DFT results

## a-SiO<sub>2</sub> (4.1 OH/nm²), p-toluidine adsorbed, slab cell with a surface area of 1.45 nm²
rev-vdW-DF2//r2SCAN+rVV10 results
remark: not checked against measurements; one patch of a glass that a learned potential made; the slab has a lower form
ΔE<sub>ads</sub> for the molecularly adsorbed state (negative = stable): -1.10 eV